Simulation summary

Within r²SCAN+rVV10 on rev-vdW-DF2 geometries, an ordered monolayer of the phosphonic acid C8H19O3P (R-PO(OH)2 → RPO3H* + ½ H2, R = octyl) on clean nickel (111) surface (surface density 3.21 molecules per nm², 1 in each cell) (remark: not checked against measurements; uncertain by about 0.2 μB) is found to have a change in the ferromagnetic slab's spin moment on coating of 0.3 μB per molecule.